First-principles data

Q: What does DFT-PBE give for Ag5Hg (space group P3m1)?
A: The density of states within about 0.4 eV of the Fermi energy is 0.272 states/eV per atom.

Q: What does HSE06@PBE give for a nitrogen atom occupying a sulfur lattice site (N_S) in tin disulfide (SnS2) (space group I41/amd) (1 of 16 replaced)?
A: The calculated maximum bandgap in the neighbourhood of the Fermi energy is 1.670 eV, the calculated HOMO-LUMO gap is 1.670 eV, the total magnetization of the cell is 1 Bohr magnetons and the maximum spin magnetic moment on a single atom is 0.284 Bohr magnetons.
As measured, undoped SnS2 (phase not stated) has a band gap of 2.18 eV (bulk).

Q: What does DFT-PBE give for Bi substituting for Hg in CdHgZnSe3 (space group Imm2) (1 in 5)?
A: The calculated maximum bandgap in the neighbourhood of the Fermi energy is 0.709 eV and the calculated HOMO-LUMO gap is 0.000 eV.

Task: estimate the DFT-PBE result for AgIr (space group P4/mmm) (remark: doubtful).
Answer: density of states within about 0.4 eV of the Fermi energy 1.235 states/eV per atom, orientation-averaged ρλ product 6.016 10⁻¹⁶ Ω m², basal-plane ρλ 4.828 10⁻¹⁶ Ω m² and ρ_0λ along c 11.85 10⁻¹⁶ Ω m²